Computed values

formula, case, method, remark, net areal density of W atoms added per cycle at 100 °C [atoms/nm²]
"two-step (AB) thermal ALD of W on single-crystal W(110), A = WCl6, B = B2H6", "doses: 10 Pa for 2 s then 100 Pa for 10 s, with 5 s purges", a mean-field microkinetic model on optB88-vdW//rev-vdW-DF2 (worse than guessing on published processes), "this model missed its lab check; no growth of W; that may be false, as this functional puts deposition too far uphill; the outcome rests on a by-product's vapour pressure, which is very unsure", 0.00